Simulation summary

Formula  Symmetry  System  Theory  Remark  ΔE relative to P42/mmc [meV per atom]
rock-salt ZnO  Fm-3m  started as C2/c  rigid-ion Morse (force field)  -  -397.0
cubic palladium oxide  F-43m  -  DFT (PBE)  doubtful: a missing or small moment may come from starting with too little spin, or none  613.0